Calculated properties

α-cristobalite SiO2(101) with 4.9 single silanols per nm², reaction O-AlEt2* + OH → O-AlEt(CH2CH2)* + H2O (hydrogen abstraction by a radical; following O-H* + AlEt3 → O-AlEt2* + C2H6; the grafted Al is bonded to one O and one OH of the surface), 1.63 nm² cell by r2SCAN+rVV10 -> net change over the step in the simulation cell's out-of-plane dipole (positive outwards, initial surface to final surface, any gas-phase product removed) -0.08 e Å